DFT results

Calculations on Ca2FeNbO6 in P2_1/c with r2SCAN yield a maximum magnetic moment on an individual atom of 3.92 Bohr magnetons, a saturation magnetisation μ_0M_s of 0.00 T and a FM stabilisation energy against the most favourable competing order of -30 meV per magnetic atom.

Calculations on the Cs4AgSb2Cl12 (112) surface in P4/mmm with r2SCAN yield a work function φ of 5.61 eV.

With r2SCAN+rVV10, we obtain for GeTaSe4 in Pnnm an enthalpy of formation of -0.57 eV atom⁻¹.

With r2SCAN, we obtain for AlSeF7 in P3 a shear modulus G of 17 GPa and an elastic modulus of 34 GPa.

Calculations on BiAl3O6 in R-3 with r2SCAN+rVV10 yield a ρ of 5.67 g cm⁻³, an energy relative to competing phases of 75 meV/atom and an E_coh of 5.89 eV atom⁻¹.

With r2SCAN, we obtain for B6Sb in R-3m an enthalpy of formation of 0.00 eV atom⁻¹.

Calculations on the (211) surface of PdGaAl in F-43m with r2SCAN yield a surface energy σ of 1.10 J/m2.

With r2SCAN, we obtain for Zn2ZrO4 in R-3m a volume per atom of 11.6 Å3/atom.